{"formula": "AgInGeO4", "sg": "I-4", "xc": "AM05", "electron effective mass [m_e]": 0.27}
{"formula": "B5N4As", "sg": "I-4", "xc": "TASK", "remark": "doubtful", "electron effective mass [m_e]": 0.34}
{"formula": "CdIn2HfO6", "sg": "R3", "xc": "HSE06", "electron effective mass [m_e]": 0.29}
{"formula": "PbCd3Se4", "sg": "Cm", "xc": "LDA", "electron effective mass [m_e]": 0.27}
{"formula": "Li2TaNbO6", "sg": "Imm2", "xc": "SOGGA", "electron effective mass [m_e]": 0.56}
{"formula": "Cd2SiGePAs3", "sg": "P1", "xc": "r²SCAN+D3(BJ)-ATM", "electron effective mass [m_e]": 0.08}
{"formula": "Al6P2AsSb3", "sg": "P3m1", "xc": "mTASK", "electron effective mass [m_e]": 0.37}
{"formula": "Cd2YSbO6", "sg": "R3", "xc": "vdW-DF-cx", "electron effective mass [m_e]": 0.27}
{"formula": "LiHfIrGe", "sg": "F-43m", "xc": "BEEF-vdW", "electron effective mass [m_e]": 0.34}
{"formula": "Sb3O4I", "sg": "P4/mmm", "xc": "r2SCAN", "electron effective mass [m_e]": 0.22}
{"formula": "Cd2HgSe2S", "sg": "Cm", "xc": "r2SCAN", "electron effective mass [m_e]": 0.06}
{"formula": "Hf2PbGeO8", "sg": "Cmm2", "xc": "PBEsol", "electron effective mass [m_e]": 0.33}
{"formula": "MgVO3", "sg": "Cmcm", "xc": "HISS", "electron effective mass [m_e]": 2.08}
{"formula": "Rb2GeCl5Br", "sg": "I4mm", "xc": "PBEsol", "electron effective mass [m_e]": 0.47}
{"formula": "Au2HgSiSSe3", "sg": "Cm", "xc": "r2SCAN", "electron effective mass [m_e]": 0.39}
{"formula": "InSiTe2S", "sg": "C2", "xc": "r²SCAN+D3(BJ)", "electron effective mass [m_e]": 0.37}
{"formula": "BeCdGe2As4", "sg": "I-4", "xc": "r2SCAN", "electron effective mass [m_e]": 0.21}
{"formula": "CsH2PO3S", "sg": "Cm", "xc": "PBEsol", "electron effective mass [m_e]": 0.43}
{"formula": "BaCaGeS4", "sg": "P21/m", "xc": "AM05", "electron effective mass [m_e]": 0.83}
{"formula": "AgAlP2Se5S", "sg": "P1", "xc": "r²SCAN+D3(BJ)", "electron effective mass [m_e]": 0.27}
{"formula": "Ge2Sn3S4Se6", "sg": "P3m1", "xc": "HSE06+D3(BJ)", "electron effective mass [m_e]": 0.42}
{"formula": "BNbO4", "sg": "I-4", "xc": "LDA+U", "remark": "doubtful", "electron effective mass [m_e]": 2.41}
{"formula": "SrZrTeO6", "sg": "P312", "xc": "PBEsol", "electron effective mass [m_e]": 0.56}
{"formula": "Au2SiSe3", "sg": "Cmc21", "xc": "BLYP", "electron effective mass [m_e]": 0.44}
{"formula": "CsRbSF6", "sg": "P3m1", "xc": "r2SCAN", "remark": "doubtful", "electron effective mass [m_e]": 1.13}
{"formula": "WMoSSe3", "sg": "Pmn21", "xc": "TASK", "electron effective mass [m_e]": 0.58}
{"formula": "AcAgOTe", "sg": "P4/nmm", "xc": "r2SCAN", "electron effective mass [m_e]": 0.21}
{"formula": "Sn3S2I2", "sg": "C2/m", "xc": "HISS", "remark": "doubtful", "electron effective mass [m_e]": 0.33}
{"formula": "HgHfO3", "sg": "R-3c", "xc": "PBEsol", "electron effective mass [m_e]": 0.36}
{"formula": "lithium hexafluorotitanate", "sg": "P-31m", "xc": "LDA", "remark": "doubtful", "electron effective mass [m_e]": 8.33}
{"formula": "Zn6SeTe5", "sg": "R3", "xc": "r2SCAN", "electron effective mass [m_e]": 0.13}
{"formula": "Ca3In2O6", "sg": "I4/mmm", "xc": "LDA", "electron effective mass [m_e]": 0.30}